DFT results

Compound & System & Theory & Remark & Dopant scattering potential for holes (rms matrix element times cell volume, between states 0.57 Å⁻¹ apart and 0.48 eV from the band edge) [eV Å³] \\
\hline
V-substituted 2H-MoS₂ (P63/mmc, 3.12% of Mo replaced, N_V = 5.8×10²⁰ cm⁻³) & bulk layered material, ordered neutral dopants, lattice constants fixed at pristine r2SCAN+rVV10 values, SOC neglected & LAK on r2SCAN+rVV10 geometries & not checked against measurements & 91 \\